Computed values

[rev-vdW-DF2] H-passivated Si(100)-2×1 surface made up of H–Si–Si–H dimers, band of the Si-H stretch of SiH bonded to three Si (one mode per cell) at the reacting site after the step Si-H* + SiMe3Cl → Si-SiMe3* + HCl, 1.2 nm² surface cell (remark: the product may have lower forms): mean length of the stretching bonds = 1.502 Å
[rev-vdW-DF2] amorphous SiO2 with a surface OH density of 4.1 nm⁻², band of the symmetric Si-Cl stretch of Cl bonded to Si (mixed with the motion of the slab's own bonds; skeletal bend at Si bonded to three Cl and O; one mode per cell) at the reacting site before the step O-H* + O-SiCl3* → (O)2SiCl2* + HCl (earlier: SiCl4 binds at O-H and loses Cl as HCl), 1.5 nm² surface cell (remark: one small patch, and a learned potential made the glass): mean length of the stretching bonds = 2.036 Å